Computed values

| formula | space group | case | theory | remark | result |
|---|---|---|---|---|---|
| free monolayer of h-BN | - | recoil ejection of B from the surface, kick 25° from the outward normal at a random open azimuth to the B atom, which has 3 B-N bonds to the surface and is outermost, 4.06 nm² cell at 0 K, one trajectory after a recoil of 21.0 eV | r2SCAN molecular dynamics | - | potential energy change at 3.34 fs 3.39 eV; potential energy change at 6.62 fs 8.57 eV; potential energy change at 10.61 fs 12.19 eV; potential energy change at 15.41 fs 13.60 eV; potential energy change at 20.91 fs 14.85 eV; potential energy change at 28.61 fs 16.08 eV |
| the reaction SiH2SiH2* → 2 SiH2* on Ni-terminated δ-Ni2Si(100) (axes b < a < c) precovered with 2.9 PF3 per nm² | - | 1.05 nm² cell | optB88-vdW//rev-vdW-DF2 | not checked against measurements; the layer rearranges into a higher form than its reference, and a lower one may exist | energy change of the surface reaction, each species adsorbed on its own 0.31 eV |
| the reaction NH* + O* → OH* + N* on Al/Ru-terminated RuAl(110) | - | - | r2SCAN+rVV10//rev-vdW-DF2 | not checked against measurements; the slab's lower magnetic state isn't used | energy change of the surface reaction, each species adsorbed on its own 0.56 eV |
| bixbyite-type In<sub>2</sub>O<sub>3</sub>(111), hydroxylated, with a bridging OH density of 3.4 nm⁻² | - | reaction O-H* + SiH2Cl2 → O-SiH2Cl* + HCl (first ligand exchange), simulation cell of area 1.78 nm² | r2SCAN+rVV10 | the saddle covers only part of the step; so low a frequency is only rough | TS imaginary frequency (lower bound) 116 cm-1 |
| (110) surface of silicon with every outermost atom terminated by a single hydrogen atom | - | etch step (*Si)(*SiH)2SiI + HI(g) → (*Si)(*SiH)SiI2 + *SiH2 (HI breaking the Si-Si chain bond), in-plane cell area of 1.25 nm² | HSE06-D3(BJ)//r2SCAN+rVV10 with a CCSD(T) cluster correction | not checked against measurements | binding energy of the reactant to the surface (negative if bound) -0.23 eV; ΔE<sub>rxn</sub> from isolated reactants to product 1.83 eV |
| Ga-on-Si substitution near the SiO<sub>2</sub>/polar Al<sub>0.25</sub>Ga<sub>0.75</sub>N interfaces | - | a-SiO<sub>2</sub>, 6.0 Å from interface 1 on metal-polar Al<sub>0.25</sub>Ga<sub>0.75</sub>N(0001), site with 4 O neighbours | TASK | one site in one model; one charge is only metastable; includes a wider rearrangement of the stack; the same calculation in HSE06 missed its lab check | (0/-1) charge transition level above the VBM of Al<sub>0.25</sub>Ga<sub>0.75</sub>N -0.03 eV |
| (101) surface of α-cristobalite SiO<sub>2</sub> with 4.9 Q³ silanols/nm² | - | band of the Si-O stretch of OH bonded to Si (the lower in wavenumber of 2 such; one mode per cell) at the reacting site before the step O-Mo(NMe2)3* → O-MoH(NMe2)2* + MeN=CH2 (earlier: Mo(NMe2)4 binds at O-H and loses NMe2 as HNMe2), simulation cell of 1.6 nm² | r2SCAN+rVV10 | - | ⟨d⟩ of the stretching bonds 1.633 Å; longitudinal Cartesian force constant between the bonded atoms 25.3 eV/Å² |
| a free-standing (112) film of 7 cation layers cut from tetragonal (P42/nmc) Hf0.5Zr0.5O2 | - | indexed on a 3.6 × 3.6 × 5.2 Å cell, Hf and Zr in alternate planes, bare | one-shot HSE06 on r2SCAN+rVV10 orbitals and geometries | this method missed its lab check; it may have no barrier to the lower form; only metastable; the k-mesh can miss a band edge | ionization energy (IE) from the bulk VBM to the higher of the two faces' vacuum levels 7.95 eV; IP (bulk VBM, lower-vacuum-level side) 7.81 eV |
| a-In-Zn-O (cation ratio In:Zn = 2:1) | - | O atom (neighbours In at 2.12 Å (which has 5 O), In at 2.13 Å (5 O), In at 2.18 Å (5 O)), defect-free, melt-quenched sample 5 | LAK ΔSCF on r2SCAN geometries | not checked against measurements; a learned potential made the glass | O 1s core-level shift (CLS) from the mean O binding energy in the pristine film 0.24 eV |
| In-Ga-Zn oxide (amorphous, 1:3:6 metal atomic ratio) | - | Zn atom (bonded to 4 O; 3.52 Å from the defect) at an O vacancy (charge +2; the missing O was bonded to 1 Ga and 3 Zn; nearest metals Zn at 2.0 Å, Zn at 2.1 Å, Zn at 2.1 Å, Ga at 2.5 Å and Zn at 3.2 Å) | r2SCAN meta-GGA | such values missed their lab check; a learned potential made the glass | electric quadrupole interaction constant C_Q(⁶⁷Zn) 17.7 MHz; EFG asymmetry parameter η 0.56 |
| cubic Y<sub>2</sub>O<sub>3</sub> | - | N-F pair (NO–FO), charge -1, spin 1/2, about C1 symmetry, nucleus: N with 4 Y at 2.22 to 2.29 Å, part of the defect, 4.83 Å from the atom with the most spin | r2SCAN on HSE06 geometries | this charge is never the stable one; in a test radical the isotropic part was over 25% off the all-electron value | ¹⁴N isotropic hyperfine coupling constant 0.23 MHz; ¹⁴N anisotropic hyperfine constant b (A∥ = a + 2b) 0.03 MHz |
| gaseous Ir(iPr-amd)(C2H4) | - | name: (N,N'-diisopropylacetamidinato)(ethylene)iridium | B2GP-PLYP-D3(BJ)//ωB97X-D3(BJ) | not checked against measurements; an electronic state is unsure | vertical ionization potential 6.48 eV |
| corundum (Al<sub>2</sub>O<sub>3</sub>) | - | Cl-Cl pair (ClO–ClO), charge +1, spin 1/2, about C1 symmetry, nucleus: O with 4 Al at 1.80 to 2.01 Å, 1.8 Å from the atom with the most spin | HSE06 hybrid DFT | this charge is never the stable one; the sign means little, as η is near 1 | nuclear quadrupole coupling constant of ¹⁷O -1.62 MHz; EFG asymmetry parameter η 0.95 |
| 4H-SiC | - | interstitial Co atom (Co<sub>i</sub>), polytype 4H, +1 charge state, 2 unpaired electrons, without free-carrier scattering, defect density 1×10^20 cm^-3, at 300 K, within the RTA | HSE06 (partly with r2SCAN force constants) + T-matrix and Boltzmann transport | the same calculation in r2SCAN missed its lab check on dopants that give free carriers; the defect's scattering is probably a little low; leaves out scattering by the defect's spin or reorientation | cut-off frequency below which phonon modes account for 50% of the lattice heat conduction 2.6 THz; phonon mean-free-path threshold below which 50% of heat conduction occurs 1500 nm |
| SiH<sub>3</sub>OCH(CH<sub>3</sub>)<sub>2</sub>* dissociation to SiH<sub>2</sub>OCH(CH<sub>3</sub>)<sub>2</sub>* and H* on C54-phase TiSi<sub>2</sub>(131) with mixed Si/Ti termination (indexed with a < b < c) | - | - | rev-vdW-DF2 | this method missed its lab check | energy barrier for the surface reaction from the adsorbed initial state 0.00 eV; E<sub>TS</sub> − E(gas-phase reactant) -1.92 eV |
| one adsorbed Zn atom on the bare (110) surface of GaAs | - | - | DFT (PBEsol) | the same calculation in r2SCAN+rVV10 missed its lab check on metal adatoms | ΔE<sub>ads</sub> from the free atom (negative = exothermic) -0.974 eV |
| an extra Au atom in amorphous Ti47N33O20 | - | relaxed from the largest voids, mean over sites | r2SCAN meta-GGA | a learned potential made the glass | Q<sub>B</sub>(Au), relaxed site -0.78 e; Bader atomic volume of Au in the relaxed resting position 23.6 Å³; magnetic moment of Au at rest (not at a saddle point) 0 μ_B; d<sub>NN</sub> of Au at its relaxed site 2.45 Å |
| aminated (001) surface of monoclinic HfO<sub>2</sub> with 3.8 bridging NH<sub>2</sub> and 3.8 bridging OH groups per nm² | - | O atom (in C6O6W; bonded to C; 4.7 Å above the adsorbate-free surface's top heavy atom) of reacted W(CO)6 (turned into C6H2NO6W (with NH2 from the slab, on Hf)), surface coverage 0.95 nm⁻² | PBEsol ΔSCF on r2SCAN+rVV10 geometries | its lab check passed, but had no case like this; the surface is metastable, as it has a lower form; other products may be lower | E<sub>B</sub>(O 1s) (adsorbate-free surface E<sub>vac</sub> = 0, calibrated to one experimental line) 537.19 eV; oxygen 1s core-electron binding energy shift (ΔCEBE) from the same level in the substrate 2.38 eV |
| vitreous SrTiO<sub>3</sub> | - | reaction Sr-O + HF → Sr-F + H-O of one molecule with one Sr-O bond, at one typical 2.65 Å bond of the attacked SrO7 unit, leaving-group O attached to 1 Ti and 3 Sr, its other bonds at 101°, 116° and 125° to this one | r2SCAN+rVV10 | a learned potential made the glass; other bonds change too; the molecule falls apart with no barrier | reaction-energy zero-point correction ΔZPE (free gas and pristine glass as reference) 0.11 eV |
| C interstitial near the SiO<sub>2</sub>/4H-SiC(1-100) interface | - | in SiO<sub>2</sub> (amorphous), d = 5.1 Å from interface 2, bonded neighbours 1 O + 1 Si and 1 O + 2 Si in charge states +2 and -2, respectively | r2SCAN meta-GGA | one site in one model; one charge is only metastable; includes a wider rearrangement of the stack; its depth differs with its charge; the same calculation in HSE06 missed its lab check | (0/-1) charge transition level above the VBM of 4H-SiC 3.03 eV |
| amorphous Si<sub>3</sub>N<sub>4</sub> surface terminated with 4.3 NH<sub>2</sub> and 4.3 NH groups per nm² | - | band of the symmetric N-C stretch of CH3 bonded to N (mixed with the rock of CH3 bonded to N; the higher in wavenumber of 2 such; 2 modes per cell) at the reacting site after the step N-H* + Hf(NMe2)4 → N-Hf(NMe2)3* + HNMe2, simulation cell of 1.2 nm² | rev-vdW-DF2 | not checked against measurements; one small patch, and a learned potential made the glass; the product may have lower forms | infrared intensity I<sub>⊥</sub> (per cell, field perpendicular to the surface plane) 17 km/mol |
| metathesis reaction TaHI<sub>4</sub> + BH<sub>3</sub> → TaH<sub>2</sub>I<sub>3</sub> + BH<sub>2</sub>I in the gas phase | - | - | collision-limit rate theory on ωB97M-V//ωB97X-D3(BJ) | not checked against measurements; no saddle was found, and the real rate may be far lower; the pair may be trapped as a complex | log10 k<sub>∞</sub> at 100 °C (upper limit, k<sub>∞</sub> in cm³ molecule⁻¹ s⁻¹) -16.1; log10 k<sub>∞</sub> at 200 °C (upper limit, k<sub>∞</sub> in cm³ molecule⁻¹ s⁻¹) -14.3; log10 k<sub>∞</sub> at 300 °C (upper limit, k<sub>∞</sub> in cm³ molecule⁻¹ s⁻¹) -13.2; log10 k<sub>∞</sub> at 400 °C (upper limit, k<sub>∞</sub> in cm³ molecule⁻¹ s⁻¹) -12.3 |
| Cu substituting for Sc at the coincidence interface of Al3Sc(111) with N-terminated wurtzite AlN(000-1) | - | most stable site, one solute atom per 1.16 nm², matched at 4:13 surface cells, rotated by 13.9°, AlN strained by 3.2% and 3.2% | r2SCAN meta-GGA | an idealized interface, with no sites tried inside the AlN | closest Cu-N separation at the solute atom 2.08 Å; closest Cu-Al separation at the solute atom 2.44 Å; net atomic charge of the Cu solute (Bader) -0.66 e; atomic magnetic moment of the Cu solute, Hirshfeld partitioning 0.00 μ_B; Voronoi volume V<sub>V</sub> of solute Cu 17.1 Å³ |
| aqueous conversion of [Co(C3H4N2)3(H2O)3]²⁺ (octahedral, quartet, ligand bound by 3 ring N, protonated at ring N ×3) to [Co(C3H4N2)3(H2O)3]²⁺ (octahedral, doublet, ligand bound by 3 ring N, protonated at ring N ×3) | - | ligand, in any protonation state: imidazole | ωB97M-V/SMD//B3LYP-D4 with 12 explicit outer waters and a learned potential's vibrations | not checked against measurements; unsure by about 10 kJ/mol | standard ΔG at 25 °C 35.0 kJ/mol |
| a-Ga-Zn-O (cation ratio Ga:Zn = 1:5) | - | Zn atom (bonded to 4 O; 2.28 Å from the defect) at an O vacancy holding one H (charge +1; as H on metal; the missing O was bonded to 5 Zn; nearest metals Zn at 1.9 Å, Zn at 2.3 Å, Zn at 2.3 Å, Zn at 2.4 Å and Zn at 2.7 Å) | r2SCAN meta-GGA | such values missed their lab check; a learned potential made the glass | electric quadrupole interaction constant C_Q(⁶⁷Zn) 14.4 MHz; EFG asymmetry parameter η 0.77 |
| free-standing (11-20) film of 8 cation layers cut from hexagonal (P-3m1) La<sub>2</sub>O<sub>3</sub> | - | top and bottom surfaces each with 2 H<sub>2</sub>O added per 41 Å², Miller indices of the 3.9 × 3.9 × 6.1 Å cell | PBEsol on r2SCAN+rVV10 geometries | the same calculation in r2SCAN+rVV10 missed its lab check | surface formation energy (mean of both faces, relative to the crystal and free H2O at 0 K) -0.04 J m⁻²; integral adsorption energy per H<sub>2</sub>O, starting from the uncovered film (negative for exothermic uptake) -1.440 eV |
| aqueous [Ce(C<sub>5</sub>H<sub>8</sub>NO<sub>2</sub>)(H<sub>2</sub>O)<sub>7</sub>]²⁺ ion | - | tricapped trigonal prismatic, doublet, ligand bound by 1 amine N and 1 carboxyl O; ligand, in any protonation state: L-prolinate | B3LYP-D4/C-PCM with 12 explicit outer waters | - | ⟨r(Ce–O_carboxyl)⟩ 2.454 Å; d<sub>av</sub>(Ce–N_amine) 2.683 Å; average Ce–O distance to the coordinated water molecules 2.632 Å; no. of H-bonds donated to outer H₂O 13; hydrogen-bond number N<sub>HB</sub> (donor: outer waters, acceptor: solute) 6 |
| the reaction RhCl(PF3)2* → RhCl(PF3)* + PF3* on Rh(211) precovered with 5.6 Al per nm² | - | 1.78 nm² cell | harmonic transition-state theory on RPBE//rev-vdW-DF2 | an adsorbed state may be short-lived; it may split as it lands; may be too fast, as any rise to the separated fragments isn't counted | log10 of the forward rate constant in s⁻¹ at 200 °C 7.4; log10 of the forward rate constant in s⁻¹ at 300 °C 8.3; log10 of the forward rate constant in s⁻¹ at 400 °C 9.0 |
| IrAl | Pm-3m, No. 221 | Pt diffusing by the vacancy mechanism, occupying the Ir lattice site, associated with a missing Ir atom | PBEsol on r2SCAN geometries | the same calculation in r2SCAN missed its lab check; an upper bound | activation energy for diffusion with a frozen-in vacancy concentration 4.55 eV |
| amorphous In-Ga-Zn oxide (In:Ga:Zn = 3:2:1) | - | In atom (with a share of the trapped electrons; neighbours O at 2.08, 2.13 and 2.18 Å; nearest metal In at 2.92 Å; 1.67 Å from the defect) at an O vacancy (charge 0; the missing O was bonded to 4 In; nearest metals In at 1.7 Å, In at 2.1 Å, In at 2.1 Å, In at 2.3 Å and Ga at 3.3 Å) | r2SCAN meta-GGA | a learned potential made the glass | s-electron gain inside the atomic sphere vs. the same atom with no defect 0.16 |
| tetragonal PbTiO<sub>3</sub> | - | interstitial Pd atom (Pd<sub>i</sub>) | HSE06 hybrid DFT | a lower state may be missing; a charge may not be stable; this method missed its lab check on levels | zero-phonon transition energy for hole capture by the q = +1 defect 2.10 eV; Franck-Condon shift d<sub>FC</sub> for capture of a hole by a center of charge +1 1.16 eV; average phonon energy ⟨ħω⟩ for hole trapping at a defect of charge +1 62 meV; Huang–Rhys factor S (lower bound, hole capture, q = +1) 18.7; classical NMP hole-capture barrier (initial charge state +1) 0.19 eV; E<sub>em</sub> (radiative h⁺ capture, initial charge +1) 0.94 eV |
| a-In-Zn-O (cation ratio In:Zn = 1:5) | - | Zn atom (bonded to 4 O at 1.96 to 2.03 Å), defect-free, melt-quenched sample 4 | r2SCAN meta-GGA | such values missed their lab check; a learned potential made the glass | electric quadrupole interaction constant C_Q(⁶⁷Zn) -20.1 MHz; EFG asymmetry parameter η 0.41 |